## amorphous InGaZnO<sub>4</sub> surface with OH at an areal density of 6.9 nm⁻², O atom (in C5H8InO3; bonded to C and In; one of 2 alike) of the adsorbed product of the step O-In(acac)2* + H2O → O-In(OH)(acac)* + Hacac (earlier: In(acac)3 binds at O-H and loses acac as Hacac), surface coverage 0.86 nm⁻²
PBEsol ΔSCF on r2SCAN+rVV10 geometries results
remark: not checked against measurements; one small patch, and a learned potential made the glass; the surface is metastable, as it has a lower form; the product may have lower forms
core-level O 1s binding-energy shift (relative to O bonded to C and In in gaseous In(acac)3): -0.21 eV

## a-Al<sub>2</sub>O<sub>3</sub> with 7.2 surface OH sites per nm², band of the bend of OH bonded to three Al (the higher in wavenumber of 2 such; one mode per cell), 1.1 nm² supercell
r2SCAN+rVV10 results
remark: not checked against measurements; one small patch, and a learned potential made the glass
infrared intensity (per cell, field normal to the surface): 0.0 km/mol

## Rh(CH<sub>2</sub>CHCH<sub>2</sub>)(CH<sub>2</sub>CHCH)(ads) → Rh(CH<sub>2</sub>CHCH<sub>2</sub>)(ads) + CH<sub>2</sub>CHCH(ads) on mixed-terminated (Al/Rh) RhAl(110)
optB88-vdW//rev-vdW-DF2 results
remark: this method puts whole depositions too far uphill
reaction energy (each species adsorbed separately): 1.07 eV

## gaseous Ge(SMe)3, name: tris(methanethiolato)germanium
ωB97M-V//ωB97X-D3(BJ) results
remark: not checked against measurements
adiabatic ionization energy: 6.26 eV

## the gas-phase ion-pair formation e⁻ + MoCl2(NH2) → MoCl(NH2)⁺ + Cl⁻ + e⁻
PBE0-D3(BJ)//ωB97X-D3(BJ) results
remark: not checked against measurements
thermochemical threshold energy at 0 K: 8.33 eV

## amorphous In-Ga-Zn oxide (In:Ga:Zn = 1:3:2), O atom (neighbours Ga at 1.83 Å (which has 4 O), Ga at 1.87 Å (4 O), Zn at 1.97 Å (4 O); 2.55 Å from the defect) at an O vacancy holding one H (charge +1; as H on metal; the missing O was bonded to 3 Ga and 1 Zn; nearest metals Ga at 1.8 Å, Ga at 2.2 Å, Ga at 2.3 Å, Zn at 2.3 Å and Ga at 2.9 Å)
r2SCAN ΔSCF results
remark: not checked against measurements; a learned potential made the glass; without the cell's charged background, about 0.2 eV higher per unit of positive charge
core-level O 1s binding-energy shift (relative to its element's mean in the defect-free film): 0.42 eV

## a-HfO<sub>2</sub> slab with 6.7 surface OH per nm², HfI4 adsorbed on a full inhibitor layer of (dimethylamino)trimethylsilane (bound by SiMe3(NMe2) + H* → SiC3H9* + C2H7N; 2.5 per nm²), 1.19 nm² surface unit cell
r2SCAN+rVV10 results
remark: not checked against measurements; one patch of a glass that a learned potential made
molecular adsorption energy (negative if bound): -0.94 eV

## gaseous OsS, name: osmium monosulfide
ωB97M-V//ωB97X-D3(BJ) results
Os 6s share of the orbital emptied by vertical ionization: 57 %
Os 5d share of the orbital emptied by vertical ionization: 38 %
S 3p share of the orbital emptied by vertical ionization: 4 %
root-mean-square radius of the orbital emptied by vertical ionization: 1.6 Å

## decomposition of adsorbed CCHC(O)CHCC to adsorbed CCCHCO and adsorbed CHC on the Mo(110) surface
harmonic transition-state theory on optB88-vdW//rev-vdW-DF2 results
remark: the same calculation in rev-vdW-DF2 missed its lab check on barriers
log10 of the forward rate constant in s⁻¹ (200 °C): 2.0
log10 of the forward rate constant in s⁻¹ (300 °C): 4.0
log10 of the forward rate constant in s⁻¹ (400 °C): 5.4
log10 of the backward rate constant in s⁻¹ (300 °C, per site at unit coverages): -0.5

## Mg-In compound MgIn in P4/mmm
r2SCAN + Boltzmann transport with electron-phonon scattering results
remark: this method missed its lab check on Hall coefficients for a constant mean free path; the functionals disagree on the Hall coefficient's sign
ordinary weak-field Hall coefficient at 295 K (negative if electron-like) (field along a): -0.149 ×10⁻¹⁰ m³/C
ordinary weak-field Hall coefficient at 295 K (negative if electron-like) (field along c): -0.190 ×10⁻¹⁰ m³/C
ordinary weak-field Hall coefficient at 295 K (negative if electron-like) (averaged over directions): -0.163 ×10⁻¹⁰ m³/C
phonon-limited Hall mobility at 295 K (from the means over directions): 3.1 cm²/(V s)

## vacuum-separated Hf<sub>0.5</sub>Zr<sub>0.5</sub>O<sub>2</sub> (111) slab containing 3 cation planes and constructed from the nonpolar orthorhombic structure (space group Pbcn), 4.9 x 5.7 x 5.2 Å reference cell for hkl, interleaved Hf and Zr planes, uncovered surfaces
PBEsol on r2SCAN+rVV10 geometries results
remark: not checked against measurements
energy of the crystal that it was cut from relative to the bulk monoclinic (P21/c) phase: 146.2 meV per cation

## dried amorphous SiO2, with strained, exposed Si and 1.4 free OH per nm², reaction O-H* + Hf(NMe2)4 → O-Hf(NMe2)3* + HNMe2 (Hf(NMe2)4 = tetrakis(dimethylamido)hafnium) at a full inhibitor layer of butanethiol (bound by BuSH → C4H9S* + H*; 0.7 per nm²), 1.45 nm² cell, gas at 10 Pa
transition-state theory on rev-vdW-DF2//r2SCAN+rVV10 results
remark: not checked against measurements; from a constrained structure, not a true saddle; one patch of a glass that a learned potential made; the slab has a lower form; with estimated vibrations
log10 of the net rate per site in s⁻¹, ignoring competing reactions (150 °C): 1.4
log10 of the net rate per site in s⁻¹, ignoring competing reactions (250 °C): -0.2
log10 of the net rate per site in s⁻¹, ignoring competing reactions (350 °C): -1.3